Computed values

We ran r²SCAN on CaGdO2 in R-3m and found that its mean atomic volume is 14.1 Å³ per atom.
We ran r²SCAN on CuInHfSeS2 in Cmcm and found that its mean atomic volume is 22.1 Å³ per atom.
We ran r2SCAN+rVV10 on AuAsS4 in P-1 and found that its mean atomic volume is 26.4 Å³ per atom.
When Mg3Ga4Al in Pmma is calculated with r²SCAN, the mean atomic volume is 18.1 Å³ per atom.